Crystal  Theory  Remark  Barrier height from the adsorbed reactant to the transition state [eV]
the reaction cyclo[C(CHC)CH(O)CHCHCHCH]* → cyclo[C(CHC)CH(O)CCHCHCH]* + H* on Ru(10-15)  rev-vdW-DF2  this method missed its lab check  1.56